Computed values

Q: What does ωB97M-V//r²SCAN+rVV10 give for the reaction Hf* + 4 F* + DME(g) → Hf vacancy + HfF4(DME)(g) (DME = 1,2-dimethoxyethane) at a top Hf atom (originally bonded to 6 F; already out on the surface, 6.3 Å from its lattice site) on surface-fluorinated monoclinic HfO2(-111) (F coverage: 18.3 atoms/nm²) (1.31 nm² supercell with the surface rebuilt) (remark: not checked against measurements; the surface has many rebuilt forms, and lower ones may exist; the surface is metastable, as it has a lower form)?
A: The ΔE_rxn per atom removed (overall reaction) is 1.07 eV.